Simulation summary

We ran transition-state theory on rev-vdW-DF2//r2SCAN+rVV10 on the reaction [C4H10O3P]* + Ru(chd)(CO)3 → [C4H10O3P]Ru(chd)(CO)2* + CO (Ru(chd)(CO)3 = tricarbonyl(1,3-cyclohexadiene)ruthenium) at a full inhibitor layer of butylphosphonic acid (bound by BuPO3H2 + OH* → PC4H10O3* + H2O; 3.4 per nm²) on a-SiO₂ slab with 4.1 surface OH per nm² (1.45 nm² surface unit cell, gas-phase pressure of 10 Pa) (remark: not checked against measurements; one patch of a glass that a learned potential made; the slab has a lower form; with estimated vibrations) and found that its EA (Arrhenius) for volatile product desorption at 250 °C is 0.19 eV and its log10 k in s⁻¹ for the product desorption step at 250 °C is 11.6.

When the reaction [CH3O3S]* + HfCl4 → Cl* + [CH3O3S]HfCl3 at a full inhibitor layer of methanesulfonic acid (bound by MeSO3H + NH2* → CH3SO3* + NH3; 3.4 per nm²) on amorphous Si3N4 with 4.3 NH2 and 4.3 NH per nm² (1.16 nm² cell, gas at 10 Pa) is calculated with transition-state theory on optB88-vdW//r2SCAN+rVV10 (remark: not checked against measurements; its edge-sharing tetrahedra may be unusually reactive; one patch of a glass that a learned potential made; the slab has a lower form; with estimated vibrations), the EA (Arrhenius) for volatile product desorption at 250 °C is 1.13 eV and the log10 k in s⁻¹ for the product desorption step at 250 °C is 8.5.

We ran transition-state theory on HSE06-D3(BJ)//r2SCAN+rVV10 on the reaction [C4H4N]* + HfCl4 → Cl* + [C4H4N]HfCl3 at a full inhibitor layer of pyrrole (bound by pyrrole + OH* → C4H4N* + H2O; 3.3 per nm²), less one molecule per cell, on a-HfO₂ slab with 6.7 surface OH per nm² (1.19 nm² surface unit cell, gas-phase pressure of 10 Pa) (remark: not checked against measurements; in the adsorbed product the ligand only bridges to the surface; one patch of a glass that a learned potential made; the separated products may be too high; with estimated vibrations) and found that its EA (Arrhenius) for volatile product desorption at 250 °C is 1.04 eV and its log10 k in s⁻¹ for the product desorption step at 250 °C is 8.5.

We ran transition-state theory on optB88-vdW//r2SCAN+rVV10 on the reaction [C5H13O2Si]* + Ru(tmm)(CO)3 → [C5H13O2Si]Ru(tmm)(CO)2* + CO (Ru(tmm)(CO)3 = tricarbonyl(trimethylenemethane)ruthenium) at a full inhibitor layer of trimethoxy(propyl)silane (bound by Si(nPr)(OMe)3 + H* → SiC5H13O2* + CH4O; 2.0 per nm²) on a-TiO₂ slab with 4.1 surface OH per nm² (1.46 nm² surface unit cell, gas-phase pressure of 10 Pa) (remark: not checked against measurements; one patch of a glass that a learned potential made; with estimated vibrations) and found that its EA (Arrhenius) for volatile product desorption at 250 °C is 0.25 eV and its log10 k in s⁻¹ for the product desorption step at 250 °C is 11.9.

We ran transition-state theory on r2SCAN+rVV10 on the reaction O-H* + Mo(MeCp)(CO)2(NO) → O-Mo(CO)2(NO)* + MeCpH (Mo(MeCp)(CO)2(NO) = dicarbonyl(methylcyclopentadienyl)(nitrosyl)molybdenum) on a-Al₂O₃ slab with 7.2 surface OH per nm² (1.11 nm² surface unit cell, gas-phase pressure of 10 Pa) (remark: not checked against measurements; one patch of a glass that a learned potential made; the slab has a lower form; with estimated vibrations) and found that its EA (Arrhenius) for volatile product desorption at 250 °C is 0.83 eV, its log10 of the attempt frequency for desorption of the volatile product in s⁻¹ at 250 °C is 17.7 and its log10 k in s⁻¹ for the product desorption step at 250 °C is 9.7.